First-principles data

| compound | symmetry | case | theory | remark | result |
|---|---|---|---|---|---|
| orthorhombic MoV3 | Cmcm | - | MACE-MPA-0 (machine-learned potential) | - | volume per atom 14.0 Å³ per atom |
| monoclinic CaSrGe2TeS3 | Pm | - | HSE06 | - | theoretical bandgap 1.55 eV |
| rhombohedral Ge3Si4 | R3m | - | PBEsol | without LO-TO splitting | ω_max(Γ) 492 cm-1 |
| cubic SnCdNaK | F-43m | - | PBEsol | - | lowest zone-center optical phonon frequency (negative if imaginary) 85.25 cm-1 |
| cubic Rh4ZrHf | F-43m | - | PBEsol | - | formation energy from the elements -0.61 eV per atom |
| cubic BiAgMgSr | F-43m | - | r²SCAN | - | density 6.514 g/cm3; mean nearest-neighbour (NN) spacing 3.287 Å; unit cell dimension a 7.590 Å; avg. NN distance at the Mg site (8 neighbors) 3.287 Å |
| cubic RuZrLiP | F-43m | - | PET-OMAD-S (machine-learned potential) | - | K0 156 GPa |
| Al5N2P2As | R3m | -1% uniaxial strain along [1-100] | HSE06 | - | theoretical bandgap 0.00 eV |